HSE06 gives a near-interface V_O–H defect in the o-Hf$_{0.5}$Zr$_{0.5}$O$_{2}$(100)/a-SiO$_{2}$ stack (3.0 Å into the orthorhombic Hf0.5Zr0.5O2 from interface 1) (remark: one site in one model; includes a wider rearrangement of the stack; this method missed its lab check) a trap energy above the o-Hf$_{0.5}$Zr$_{0.5}$O$_{2}$ valence band maximum, 0/-1 transition of 5.05 eV.
r2SCAN gives a near-interface V_O–N defect in the o-Hf$_{0.5}$Zr$_{0.5}$O$_{2}$(100)/a-Al$_{2}$O$_{3}$ stack (0.0 Å into the amorphous Al2O3 from interface 1) (remark: one site in one model; a metastable level in HSE06; the glass itself may hold the carrier; includes a wider rearrangement of the stack; the same calculation in HSE06 missed its lab check) a trap energy above the o-Hf$_{0.5}$Zr$_{0.5}$O$_{2}$ valence band maximum, +4/+3 transition of 0.74 eV.